First-principles data

formula & symmetry & system & theory & remark & result \\
\hline
reduced-density amorphous InGaZnO4 (ρ = 5.24 g cm⁻³) & - & O atom (neighbours Ga at 1.83 Å (which has 4 O), Zn at 1.97 Å (3 O), In at 2.13 Å (5 O); 3.14 Å from the defect) at an O vacancy (charge +1; the missing O was bonded to 1 In, 1 Ga and 1 Zn; nearest metals Ga at 1.5 Å, Zn at 2.0 Å, In at 2.4 Å, Zn at 3.0 Å and In at 3.6 Å) & LAK on r²SCAN geometries & a learned potential made the glass; this form is never the stable one in HSE06 & site-projected s spin magnetisation (PAW sphere) 0.007 electrons; p-projected spin density integrated over the atomic PAW sphere 0.067 electrons \\
otherwise H-covered Si(001)-(2×1) with SB steps (rebonded) & - & reaction Br* + H* → HBr(g) (recombinative desorption) at the two atoms of the upper terrace's last dimer (Ge-Br and Ge-H), lateral cell area of 4.73 nm² & transition-state theory on HSE06-D3(BJ)//r²SCAN+rVV10 & r2SCAN+rVV10 missed its lab check on barriers; a lower path may exist; the products lie above the transition state; the saddle may be that of another motion & log10[k(400 °C)/s⁻¹] -0.7; log10[k(600 °C)/s⁻¹] 2.8; log10[k(800 °C)/s⁻¹] 5.0; log10[k(1000 °C)/s⁻¹] 6.5 \\
H-terminated Si(001)-(2×1) slab with both in-plane lattice constants changed by +1.5% & - & neutral Sn atom on Si's site, lateral cell size 2.44 nm² & r²SCAN+rVV10 & this method missed its lab check & segregation energy from the ninth atomic layer to the sixth atomic layer (negative if favourable) -0.01 eV \\
the Σ7 (321)[-111] symmetric tilt grain boundary in bcc Nb & - & - & RPBE & the same calculation in r2SCAN missed its lab check & GB energy 0.975 J m-2 \\
wurtzite Al0.67Sc0.33N with 4.17% Zn and 4.17% Hf on the cation sublattice & - & fully relaxed, single Al28Sc16Hf2Zn2N48 SQS & DFT-HSE06 & - & ε_⊥(0) relative to c at fixed strain 9.53; static k value along c at fixed strain 13.66 \\
gas-phase dissociative electron attachment e⁻ + ZrH(NHMe)3 → Zr(NHMe)3 + H⁻ & - & - & r²SCAN-D4//ωB97X-D3(BJ) & not checked against measurements & thermochemical threshold at 0 K 2.37 eV \\
SiO2 on (111) silicon (model 2) & - & Si atom (bonded to 4 O at 1.60 to 1.64 Å; 5.6 Å into the amorphous SiO2 from the interface) in a stack & DFT-HSE06 & one small model of the interface & q_Si (IAO, ground state) 1.85 e \\
vacuum-separated Hf0.5Zr0.5O2 (111) slab containing 5 cation planes and constructed from the non-centrosymmetric orthorhombic structure (space group Pca2_1) & - & polar axis c, Hf and Zr in alternate planes, at -3% biaxial strain, with 1 × (OH⁻ added on the positive face and H⁺ added on the negative face) per 43 Å² cell & r²SCAN+rVV10 & not checked against measurements & tension-positive in-plane stress of the strain-matched bulk in the direction of the 6.93 Å cell edge -12.90 GPa; normal stress in the film plane at 90° to the 6.93 Å cell edge for bulk material under identical strain (compression negative) -14.96 GPa; in-plane shear stress along the 6.93 Å cell axis (absolute value, bulk reference at the same strain) 1.14 GPa; surface stress along the 6.93 Å cell edge (tensile positive) 6.14 N/m; surface stress perpendicular to the 6.93 Å cell edge (tensile positive) 3.30 N/m; magnitude of the surface stress f_xy (x along the 6.93 Å cell edge) 0.16 N/m \\
ZrO2:(Nb,N) in the polar Pca2₁ phase, 3.12% cation-site Nb and 1.56% anion-site N & - & fully relaxed, single Zr31NbO63N SQS & r²SCAN+rVV10 & not checked against measurements & B_H 210 GPa; polycrystalline shear modulus in the Hill approximation 109 GPa \\
WBr4 adsorbate on W(110) & - & - & detailed balance with unit sticking on RPBE//rev-vdW-DF2 & the same calculation in rev-vdW-DF2 missed its lab check on binding energies; some starts fell apart, so it may be short-lived & base-10 logarithm of the desorption rate constant in s⁻¹ at 200 °C -19.6; base-10 logarithm of the desorption rate constant in s⁻¹ at 300 °C -13.0; base-10 logarithm of the desorption rate constant in s⁻¹ at 400 °C -8.4 \\
adsorbed H2 on silicon-terminated MoSi2(10-11) (hexagonal polymorph) & - & - & rev-vdW-DF2 & this method missed its lab check on binding energies & ΔG_ads (harmonic approximation, 200 °C, 10 Pa) 0.62 eV; ΔG_ads (harmonic approximation, 300 °C, 10 Pa) 0.75 eV; ΔG_ads (harmonic approximation, 400 °C, 10 Pa) 0.87 eV \\
gas-phase dissociative ionization e⁻ + AlH(iPr) → Al(iPr) + H⁺ + 2 e⁻ & - & - & ωB97M-V//ωB97X-D3(BJ) & not checked against measurements & thermochemical threshold at 0 K 15.34 eV \\
rutile tin dioxide & No. 136 & point defect In_Sn, ground-state configuration in each charge state & DFT-HSE06 & not checked against measurements & relaxation volume ΔV_rel of the 0 charge state 5.7 Å3 \\
gas-phase dissociative ionization e⁻ + HfCl3(NHtBu) → HfCl3⁺ + NHtBu + 2 e⁻ & - & - & ωB97M-V//ωB97X-D3(BJ) & not checked against measurements & thermochemical threshold at 0 K 12.34 eV \\
2H-molybdenum diselenide & No. 194 & point defect Sn_Se, at the chemical-potential limit giving the lowest formation energy, Δμ(Sn) = 0 eV, Δμ(Se) = -1.13 eV (elemental references) & r²SCAN+rVV10 with HSE06 band edges & the defect may not keep this charge in a larger cell; not checked against measurements & defect formation energy at the valence band maximum (q = +2) 2.14 eV \\
gas-phase dissociative ionization e⁻ + SeMeBr → SeMe⁺ + Br + 2 e⁻ & - & - & CCSD(T)//ωB97X-D3(BJ) & not checked against measurements & thermochemical threshold at 0 K 11.00 eV \\
SiCl2F* dissociation to SiCl2* + F* on the NiSi(111) surface exposing both Ni and Si & - & - & RPBE//rev-vdW-DF2 & - & activation energy (E_a) relative to the adsorbed reactant state 0.86 eV \\
NH2- and NH-covered beta-phase Si3N4(0001) (6.0 and 6.0 per nm², respectively) & - & reacted MoF6 (split into F5H2MoN (with NH2 from the slab, with no bond to the surface) and F (on Si)), θ = 0.67 nm⁻² & r²SCAN on r²SCAN+rVV10 geometries & other products may be lower & adsorbate-induced vacuum level shift relative to the adsorbate-free surface 1.42 eV \\
Σ7 (41-50) twin boundary in WC-type TaN & - & - & DFT-r2SCAN & not checked against measurements; a lower structure may exist & W_sep (to plain, relaxed crystal faces) 4.24 J m-2 \\
single silver atom on the (0001) face of titanium & - & - & r²SCAN+rVV10 & this method missed its lab check on barriers & adatom migration barrier for hopping in the most favourable direction 0.040 eV \\
amorphous SiO2 with 4.1×10¹⁴ OH/cm² & - & reaction Mo(PhEt)2 → Mo(PhEt)* + PhEt (Mo(PhEt)2 = bis(ethylbenzene)molybdenum), slab cell with a surface area of 1.45 nm² & HSE06-D3(BJ)//r²SCAN+rVV10 & r2SCAN+rVV10 missed its lab check on barriers; a lower path may exist; from a constrained structure, not a true saddle; one patch of a glass that a learned potential made; the slab has a lower form & activation energy from the adsorbed state 2.49 eV; E_TS − E(separated reactants) 1.17 eV \\
bare (111) face of copper & - & reaction [C8H17S]* + HfCl4 → Cl* + [C8H17S]HfCl3 at a full inhibitor layer of 1-octanethiol (bound by OctSH → C8H17S* + ½ H2; 6.1 per nm²), 10 Pa gas pressure, 1.48 nm² cell & transition-state theory on rev-vdW-DF2//r²SCAN+rVV10 & not checked against measurements; from a constrained structure, not a true saddle; with estimated vibrations & log10 of the rate constant from the adsorbed state in s⁻¹ at 250 °C -24.9 \\
the reaction CH3CH(CH3)NCHCNC(CH2)CH2* + O* → CH3CH(CH2)NCHCNC(CH2)CH2* + OH* on Ni(111) & - & - & rev-vdW-DF2 & this method missed its lab check & E_a relative to separately adsorbed reactants 1.46 eV \\
GaN:Er (16.7 cat%), layered hexagonal structure with the layers fixed flat & - & fully relaxed, single Ga40Er8N48 SQS & r²SCAN+rVV10 & - & effective coordination number of gallium 3.6; mean interatomic distance from Ga to its bonded neighbors 1.964 Å; effective coordination number of erbium 4.7; mean interatomic distance from Er to its bonded neighbors 2.225 Å; effective coordination number of nitrogen 3.5; mean interatomic distance from N to its bonded neighbors 1.989 Å \\
diamond cubic Si & Fd-3m & Gd on Si's site, charge +1, Gd relaxed off the site, no free-carrier scattering, 1e20 defects/cm³ & r²SCAN + T-matrix and Boltzmann transport & this method missed its lab check on dopants that give free carriers & average phonon-defect scattering rate at 1 THz due to force-constant changes only 0.34 ns⁻¹; average phonon-defect scattering rate at 1.5 THz due to force-constant changes only 1.9 ns⁻¹; average phonon-defect scattering rate at 2 THz due to force-constant changes only 11 ns⁻¹; average phonon-defect scattering rate at 3 THz due to force-constant changes only 68 ns⁻¹; average phonon-defect scattering rate at 4 THz due to force-constant changes only 180 ns⁻¹; average phonon-defect scattering rate at 6 THz due to force-constant changes only 140 ns⁻¹ \\
N at the Mo/TaN coincidence phase boundary, (110) plane of Mo against the Ta-terminated (0001) plane of WC-type TaN & - & optimal segregation site, A = 1.05 nm² per solute, coincidence lattice of 15:14 surface meshes, azimuthal rotation 0.4°, TaN strained by 1.4% and -0.7% & DFT-r2SCAN & an idealized interface, with no sites tried inside the TaN & distance between the nitrogen solute and its closest molybdenum neighbor 2.06 Å; distance between the nitrogen solute and its closest tantalum neighbor 2.09 Å; Bader charge of the nitrogen solute -1.73 e; atomic volume of the N solute (Voronoi) 9.6 Å3 \\
gas-phase ion-pair formation e⁻ + Sn(acac)2 → Sn(acac)⁺ + acac⁻ + e⁻ & - & acac: acetylacetonato & ωB97M-V//ωB97X-D3(BJ) & not checked against measurements & thermochemical threshold at 0 K 6.52 eV \\
an isolated pair of neutral Br and Ag atoms & - & lowest electronic state found, head-on collision, by centre-of-mass energy & scalar-relativistic LDA & not checked against measurements & closest-approach distance at 1 eV 1.786 Å; closest-approach distance at 3 eV 1.717 Å; closest-approach distance at 10 eV 1.570 Å; closest-approach distance at 30 eV 1.371 Å; closest-approach distance at 100 eV 1.121 Å; closest-approach distance at 300 eV 0.897 Å \\
AlMe2Cl adsorbed on hydroxylated hexagonal La2O3(0001), with 10.0 OH per nm² & - & adsorbed without dissociation, 0.83/nm² & rev-vdW-DF2//r²SCAN+rVV10 & not checked against measurements; one of several forms of this termination; counts from the monomer, though the vapour can be largely dimers; the surface is metastable, as it has a lower form & adsorption energy, defined as E(adsorbate/surface) − E(surface) − E(free adsorbate) -2.51 eV \\
the gas-phase dissociative electron attachment e⁻ + PhSH → Ph + SH⁻ & - & parent molecule: benzenethiol & PBE0-D3(BJ)//ωB97X-D3(BJ) & not checked against measurements & thermochemical threshold at 0 K 1.49 eV \\
amorphous In-Ga-Zn oxide (In:Ga:Zn = 3:1:2) & - & O atom (bonded to 3 In and 1 Zn at 1.98 to 2.17 Å), defect-free, quenched sample 5 & HSE06 on r²SCAN geometries & such values missed their lab check; a learned potential made the glass & ¹⁷O quadrupolar coupling constant C_Q 1.14 MHz \\
gaseous SiH3OCH(CH3)2 & - & - & PBE0-D3(BJ) & - & electric dipole moment 1.23 D; ε_HOMO -8.05 eV; calculated ε_LUMO − ε_HOMO 7.85 eV; zero-point energy 324.0 kJ mol⁻¹; standard-state entropy at 298 K 358 J/(mol K) \\